ωB97M-V/SMD//B3LYP-D4 with no outer waters predicts that aqueous-phase [Mo(C$_{2}$O$_{4}$)(OH)$_{2}$(H$_{2}$O)$_{2}$] (distorted octahedral, triplet, ligand bound by 2 carboxyl O; ligand, in any protonation state: oxalate) has an intrinsic atomic orbital charge on Mo of 1.72 e, an intrinsic atomic orbital charge on the oxalate ligand of -1.32 e, a mean intrinsic atomic orbital charge per water ligand of 0.18 e, a mean intrinsic atomic orbital charge per hydroxide ligand of -0.38 e, an intrinsic atomic orbital charge on the most positive H of 0.448 e and a spin population on Mo of 1.88.

ωB97M-V/SMD//B3LYP-D4 with no outer waters predicts that [Mo(C$_{2}$O$_{4}$)(H$_{2}$O)$_{4}$]+ in water (octahedral, quartet, ligand bound by 2 carboxyl O; ligand, in any protonation state: oxalate) has an intrinsic atomic orbital charge on Mo of 1.53 e, an intrinsic atomic orbital charge on the oxalate ligand of -1.35 e, a mean intrinsic atomic orbital charge per water ligand of 0.21 e, an intrinsic atomic orbital charge on the most positive H of 0.449 e and a spin population on Mo of 2.85.